{"compound": "Au5ZnGa", "space_group": "Cmcm, #63", "method": "r²SCAN", "bulk modulus [GPa]": 128}
{"compound": "Cu2BeSiTe4", "space_group": "I-42m", "method": "HSE06+D3", "volume [Å³/atom]": 24}
{"compound": "Hf4CoN2", "space_group": "Cmcm, #63", "method": "r2SCAN, for the best-conducting or the mean polarisation", "remark": "above a zero of ε1 at 1.66 eV that is too damped to count", "energy of the lowest plasmon for the best-conducting or the mean polarisation [eV]": 18.80}
{"compound": "CaAl2Ge2", "space_group": "P-3m1", "method": "r²SCAN", "spin polarisation of the current, negative for the minority spin [%]": 0.00, "lowest plasma frequency of any direction [eV]": 0.56, "highest plasma frequency of any direction [eV]": 1.03, "resistivity times mean free path [10⁻¹⁶ Ω m²]": 225.7, "resistivity times mean free path, along the best axis [10⁻¹⁶ Ω m²]": 178.2, "resistivity times mean free path, along the worst axis [10⁻¹⁶ Ω m²]": 483.1}